Simulation summary

m-HfO2, lithium interstitial neighboring an yttrium substitutional on hafnium, charge -1, spin 1/2, about C1 symmetry, nucleus: Hf with 7 O at 2.08 to 2.26 Å, 3.21 Å from the atom with the most spin | PBEsol on HSE06 geometries (remark: this charge is never the stable one) | net spin on the atom (in its Voronoi cell): 0.137 electrons
a-HfO2-coated a-In3GaZn2O8, interstitial O (charge -2; 0.7 Å into the amorphous HfO2 from the interface; nearest its centre are O at 0.0 Å, Zn at 2.0 Å and Hf at 2.1 Å) in a stack | PBEsol on HSE06 geometries (remark: atoms' shifts narrowly missed their lab check; one small model of the interface; includes a wider rearrangement of the stack) | initial-state O 1s binding-energy shift caused by the defect (one atom 3.4 Å from the defect's centre, the higher in value of 2 sorts there): -0.15 eV | initial-state Zn 2p binding-energy shift caused by the defect (one atom 3.7 Å from the defect's centre): -0.27 eV | initial-state Hf 4f binding-energy shift caused by the defect (one atom 3.8 Å from the defect's centre): -0.27 eV
wurtzite AlN with zirconium substituted on 6.25% of cation sites and a compensating cation-vacancy concentration of 2.08% of cation sites, (0001) layer under equibiaxial strain of +2%, one Al44Zr3N48 special quasi-random cell, domain-wall-free polarity inversion through the h-BN-like layered structure | r2SCAN+rVV10 | mean travel of the anions relative to the cations: 1.034 Å | effective charge of an anion over its travel: -3.04 e
diamond-cubic Ge (Fd-3m), Ga on Ge's site next to a vacancy of Ge, in its lowest form at each charge | HSE06 (remark: the spin is unsure) | lowest principal value of the elastic dipole (positive if it expands the crystal) (charge -1, Fermi level at the valence band top): -7.4 eV | middle principal value of the elastic dipole (positive if it expands the crystal) (charge -1, Fermi level at the valence band top): -4.1 eV | highest principal value of the elastic dipole (positive if it expands the crystal) (charge -1, Fermi level at the valence band top): -4.1 eV
cubic Sc2O3 (Ia-3), magnesium substitutional on scandium, Sc site, CN = 6 (O), d_avg = 2.12 Å, M = 2 μB (q = +1), 1 μB (q = 0) | DD-r2SCAN (remark: the same atoms are lower as another defect; such values missed their lab check) | vertical emission energy if radiative (electron capture at charge +1): 4.16 eV | vertical photoionization energy (hole release from charge +1): 2.55 eV
NH2NH adsorbed on a (211) iridium surface already carrying 1.6 ethylcyclopentadienyl ligands per square nanometer, surface cell area 1.82 nm² | RPBE//rev-vdW-DF2 (remark: the same calculation in rev-vdW-DF2 missed its lab check on clean surfaces) | formation energy (against NH3(g) and H2(g)): 1.22 eV
diamond (C), substitutional tin dopant neighboring a substitutional oxygen dopant, charge +1, spin 1/2, about Cs symmetry, nucleus: O with 2 C at 1.45 Å and 1 Sn at 1.88 Å, part of the defect, 2.09 Å from the atom with the most spin | DD-PBE0 on HSE06 geometries | isotropic ¹⁷O hyperfine coupling a: -220 MHz | axial ¹⁷O hyperfine coupling b (A∥ = a + 2b): -11.5 MHz | quadrupole coupling eQVzz/h of ¹⁷O: -10.5 MHz | net spin on the atom (in its Voronoi cell): 0.086 electrons
W-decorated coherent Rh(111)/Ru(0001) interface, Rh site, d = 3.3 Å from interface, 0.75 nm²/solute atom, surface cells 1:1, twist θ = 0°, ε(Ru) = -0.6% and -0.6% | r2SCAN (remark: not checked against measurements; an idealized interface, with no sites tried inside the Ru) | segregation energy from a substitutional site in bulk Rh (negative if bound): 0.19 eV
amorphous InGaO_x (In/Ga = 1/1), O atom (bonded to 1 In and 2 Ga at 1.82 to 2.11 Å) (the higher in coupling of 2 such), quenched structure 7, no defects | r2SCAN (remark: such values missed their lab check; a learned potential made the glass) | quadrupole coupling C_Q of ¹⁷O: 5.61 MHz | field-gradient asymmetry η: 0.30
bare Co(0001), ordered monolayer of the carboxylic acid C13H10O2 (R-COOH → RCOO* + ½ H2, R = biphenyl-4-yl), 3.17 molecules per nm², 1 per cell | BEEF-vdW on rev-vdW-DF2 geometries (remark: not checked against measurements) | reaction energy per molecule (from the uncoated surface and the gas, negative if favourable): -1.15 eV | work function of the uncoated surface: 5.14 eV
wurtzite GaN (P63mc), Mg on Ga's site next to a vacancy of Ga, net spin 1 μB at charge +1 and 0 μB at charge 0 | DD-r2SCAN (remark: such values missed their lab check) | vertical emission energy if radiative (electron capture at charge +1): 1.63 eV | vertical photoionization energy (electron release from charge 0): 2.95 eV | vertical emission energy if radiative (hole capture at charge 0): 0.75 eV | vertical photoionization energy (hole release from charge +1): 2.06 eV
Re (P6_3/mmc), free-standing 1.19 nm thick (10-10) film, atomic layers: 10, termination: Re (both surfaces), as-cut outer layer spacing: 0.80 Å | r2SCAN | density of states at the Fermi level: 0.784 states/(eV atom)
ordered Ga0.875Al0.125As (F-43m), hafnium substitutional on gallium, ordered alloy, 24g Wyckoff site, 4-fold As coordination, average bond length 2.46 Å | HSE06 (remark: this method missed its lab check on levels) | zero phonon line (hole capture at charge 0): 1.32 eV | relaxation energy (hole capture at charge 0): 0.07 eV | emission peak if radiative (hole capture at charge 0): 1.25 eV | emission width at 300 K (hole capture at charge 0): 0.14 eV
P6₃mc phase of GaN with 1.39% of its gallium atoms replaced by scandium (6.1×10²⁰ cm⁻³), periodic neutral impurities, r2SCAN lattice of the undoped host, spin-orbit coupling neglected | r2SCAN (remark: the same calculation in HSE06 missed its lab check) | calculated change in the band gap on doping (between the host-like band edges): 0.058 eV
amorphous GaZnO_x (Ga/Zn = 1/2), Zn atom (with a share of the trapped electrons; neighbours O at 1.93, 2.03 and 2.35 Å; nearest metal Zn at 2.45 Å; 1.66 Å from the defect) at an O vacancy holding one H (charge -1; as H on metal; the missing O was bonded to 1 Ga and 3 Zn; nearest metals Zn at 1.7 Å, Ga at 1.9 Å, Zn at 1.9 Å, Zn at 2.0 Å and Zn at 3.5 Å) | LAK on r2SCAN geometries (remark: such values missed their lab check; a learned potential made the glass; it may ionize in a larger cell; metals trap two of the electrons, and in HSE06 such forms are almost never as stable as charge +1) | quadrupole coupling C_Q of ⁶⁷Zn: 31.7 MHz | field-gradient asymmetry η: 0.43
h-BN, vacant nitrogen site neighboring an aluminum substitutional on boron, q=0, S=1/2, approx. C2, expt. lattice | HSE06 | net spin on all the Al atoms: 0.12 electrons | net spin on all the B atoms: 0.75 electrons | net spin on all the N atoms: 0.13 electrons
amorphous InZnO_x (In/Zn = 1/2), O atom (bonded to 1 In and 3 Zn; 3.12 Å from the defect) at an O vacancy holding two H (charge 0; as two H on metals; the missing O was bonded to 2 In and 1 Zn; nearest metals Zn at 1.8 Å, In at 1.9 Å, In at 2.4 Å, In at 3.1 Å and Zn at 3.6 Å) | HSE06 on r2SCAN geometries (remark: such values missed their lab check; a learned potential made the glass) | quadrupole coupling C_Q of ¹⁷O: -2.20 MHz
an O vacancy near the interface of SiO2 on the polar faces of Al0.25Ga0.75N, 2.6 Å into the amorphous SiO2 from interface 1, the metal face, (0001), of Al0.25Ga0.75N against SiO2, at a site bonded to 2 Si | TASK (remark: one site in one model; the same calculation in HSE06 missed its lab check) | effective correlation energy U (charge +1): -0.99 eV
polar orthorhombic (Pca21) Hf0.5Zr0.5O2 with Mg on 6.25% of the cation sites and compensating vacancies on 3.12% of the O sites, (111) film at 0% biaxial strain, one quasi-random Hf15Zr15Mg2O62 cell, uniform polarization reversal through the tetragonal structure | r2SCAN+rVV10 (remark: this method missed its lab check; the tetragonal structure is distorted; real films switch at far lower fields) | intrinsic coercive field from the path's steepest slope (forward): 10.0 MV/cm | intrinsic coercive field from the path's steepest slope (backward): 9.1 MV/cm
single O atom inserted into amorphous Ti42Si8N50, averaged over cells, tunneling neglected | PBEsol + harmonic transition-state theory on rescaled r2SCAN geometries and vibrations (remark: not checked against measurements; the glass itself settled at a site, which makes this unsure; a saddle's energy may be too low, if the glass itself settled; a most stable site has a host atom moved to another place, and a lower one may have been missed; for H in metallic glasses such barriers are mostly above the measured ones; a learned potential made the glass; may be off by several orders of magnitude) | log10 of the diffusivity in m²/s (25 °C): -53.6 | log10 of the diffusivity in m²/s (100 °C): -44.1 | log10 of the diffusivity in m²/s (400 °C): -27.4
amorphous InZnO_x (In/Zn = 2/1), O atom (bonded to 2 In and 1 Zn at 2.01 to 2.10 Å), quenched structure 8, no defects | r2SCAN (remark: such values missed their lab check; a learned potential made the glass) | quadrupole coupling C_Q of ¹⁷O: 5.50 MHz | field-gradient asymmetry η: 0.75
AlN(0001) with three OH and one H2O per four surface Al atoms (one adsorbate on each), band of the Al-O stretch of OH bonded to Al (mixed with the bend of OH bonded to Al; motion of the slab's own bonds; the higher in wavenumber of 2 such; 2 modes per cell), cell area 1.0 nm² | PBEsol (remark: the slab has an unscreened polarization field) | mean length of the stretching bonds: 1.773 Å
reaction SiCl4* → SiCl3* + Cl* on Si-terminated PtSi(011) (axes b < a < c) precovered with 5.7 Cl per nm², surface cell area 1.58 nm² | harmonic transition-state theory on RPBE//rev-vdW-DF2 (remark: the barrier may be too high, as the path starts above the reactants' lowest state; the saddle has no imaginary mode on a rigid slab; the layer rearranges into a higher form than its reference, and a lower one may exist; may be too fast, as any rise to the separated fragments isn't counted) | log10 of the reaction probability per collision from the gas (300 °C, if the layer doesn't block it): -36.0
bare GaAs(110), reaction NH3 → NH2* + H* (dissociative adsorption), 1.35 nm² cell | RPBE//r2SCAN+rVV10 (remark: not checked against measurements) | adsorption energy before reaction (negative if bound): -0.71 eV | reaction energy (from the separated reactants to the product): 0.82 eV | reaction energy (from the separated reactants to the product, at the best site found): 0.36 eV